DFT-PBE run on Ga5As3Sb2 in R3m, pressure: 6 GPa finished: length of lattice vector a = 4.072 Å, unit cell dimension c = 49.96 Å, ρ_calc = 5.673 g cm⁻³, mean nearest-neighbour distance = 2.454 Å, minimum first-shell coordination distance d_min of As = 2.414 Å, longest As–neighbour distance in the first coordination sphere = 2.467 Å
DFT-PBE run on Sc5AlN6 in C2/m, ε_biax = -2% in the (001) plane finished: length of lattice vector a = 9.726 Å, b lattice parameter = 4.380 Å, unit cell dimension c = 6.324 Å, ρ_calc = 4.345 g cm⁻³, mean nearest-neighbour distance = 2.163 Å, minimum first-shell coordination distance d_min of Sc = 2.172 Å